With PBE, we obtain for B on a lattice site (BC) in a sheet of C (12.5% B) (remark: doubtful) a calculated widest DOS gap near the Fermi level EF of 0.589 eV. With PBE+D3, we obtain for neutral antisite Al on the N sublattice (AlN) in wurtzite AlN (36-atom cell) a calculated widest DOS gap near the Fermi level EF of 1.703 eV and a calculated E_LUMO − E_HOMO of 0.141 eV. Experiment gives undoped AlN (wurtzite, P63mc) a band gap of 6.2 eV (300 K, direct). Calculations on a neutral missing Hf atom (VHf) in ordered Hf0.75Ti0.25O2 (P-43m) (24-atom cell) with PBE yield a calculated widest DOS gap near the Fermi level EF of 3.519 eV and a calculated E_LUMO − E_HOMO of 0.000 eV. Calculations on ordered Sr0.5Ca0.5F2 (P4/mmm) with r2SCAN yield a calculated widest DOS gap near the Fermi level EF of 7.604 eV and a calculated E_LUMO − E_HOMO of 7.604 eV.